Calculations on rhombohedral AuCd<sub>6</sub> in R-3 (lattice fixed to that of Cd<sub>6</sub>Cu) with LDA yield a theoretical bandgap of 0.0 eV. Calculations on orthorhombic AgCNSe in Pnnm with PBEsol yield a theoretical bandgap of 1.8 eV. Calculations on KMnBiCl6 in P312 (spins ferromagnetic) with HSE06 yield a theoretical bandgap of 4.7 eV. With HSE06@PBE, we obtain for rhombohedral InTlB<sub>2</sub>O<sub>6</sub> in R-3 a theoretical bandgap of 3.2 eV. With HSEsol, we obtain for monoclinic Cd<sub>6</sub>S<sub>2</sub>SeTe<sub>3</sub> in Cm ((001) biaxial strain, ε<sub>∥</sub> = +2%, ε<sub>⊥</sub> = 0) a theoretical bandgap of 1.1 eV. With HSE06, we obtain for BaNiO3 in P63mc (+0.75% biaxial strain in the (0001) plane) a theoretical bandgap of 3.1 eV. Calculations on monoclinic Zr<sub>3</sub>HfS<sub>3</sub>Se<sub>5</sub> in Cm (+1.5% shear, axes [010] and [100]) with HSE06+D3 yield a theoretical bandgap of 1.1 eV. With HSE06, we obtain for As2SO5 in Cm (at 5 GPa) a theoretical bandgap of 3.6 eV. With HSE06, we obtain for orthorhombic Al<sub>4</sub>Ni<sub>2</sub>CoRh in Amm2 a theoretical bandgap of 0.0 eV. With PBEsol, we obtain for tetragonal Pd<sub>2</sub>TiHfGe<sub>4</sub> in P4mm a theoretical bandgap of 0.0 eV. Calculations on tetragonal GaInCaTe<sub>4</sub> in I-4 with HSE06 yield a theoretical bandgap of 1.3 eV. Calculations on hexagonal Mo<sub>2</sub>WSe<sub>6</sub> in P-6m2 (biaxial ε<sub>∥</sub> = -3%, (0001) plane) with HSE06+D3 yield a theoretical bandgap of 1.5 eV.